Calculated properties

formula	case	theory	remark	result
amorphous Al2O3 surface with an OH density of 7.2 nm⁻²	reaction MoCl5 → MoCl4* + Cl* at a full inhibitor layer of pivalic acid (bound by tBuCOOH + OH* → C5H9O2* + H2O; 3.6 per nm²), less one molecule per cell,, A = 1.11 nm² per cell	optB88-vdW//r2SCAN+rVV10	not checked against measurements; from a constrained structure, not a true saddle; one patch of a glass that a learned potential made; the constraint may raise the top; the slab has a lower form	transition-state energy relative to the separated reactants -0.24 eV; energy barrier with respect to the adsorbed state 0.78 eV; transition-state destabilization by the inhibitor (positive if raised), inhibited minus uninhibited surface at their respective best sites 1.35 eV
amorphous Si3N4 with 4.3 NH2 and 4.3 NH per nm²	reaction [C2H4S2]H* + HfCl4 → [C2H4S2]HfCl3* + HCl at a full inhibitor layer of 1,2-ethanedithiol (bound by ethanedithiol + NH2* → C2H5S2* + NH3; 3.4 per nm²), 1.16 nm² cell	r2SCAN+rVV10	not checked against measurements; its edge-sharing tetrahedra may be unusually reactive; one patch of a glass that a learned potential made; the reference layer relaxed to a lower form; the slab has a lower form	transition-state energy relative to the separated reactants -0.12 eV; energy barrier with respect to the adsorbed state 1.13 eV; energy change of reaction from isolated reactants to adsorbed products -0.15 eV; overall reaction energy, separated reactants to separated products 0.06 eV
α-cristobalite SiO2(101) with 4.9 single silanols per nm²	reaction O-H* + Mn(EtCp)2 → O-Mn(EtCp)* + EtCpH (first ligand exchange), 1.63 nm² cell	rev-vdW-DF2//r2SCAN+rVV10	r2SCAN+rVV10 missed its lab check on barriers; a higher saddle may lie on the way; a spin crossing wasn't calculated; the gas's spin state is unsure	transition-state energy relative to the separated reactants -0.53 eV
bare Pt(111) slab	reaction [C4H9S]* + MoO2Cl2 → Cl* + [C4H9S]MoO2Cl at a full inhibitor layer of butanethiol (bound by BuSH → C4H9S* + ½ H2; 5.4 per nm²), less one molecule per cell,, A = 1.67 nm² per cell	r2SCAN+rVV10	not checked against measurements; from a constrained structure, not a true saddle; the products lie above the transition state; the top may be a constrained point on the way into the layer	transition-state energy relative to the separated reactants -0.21 eV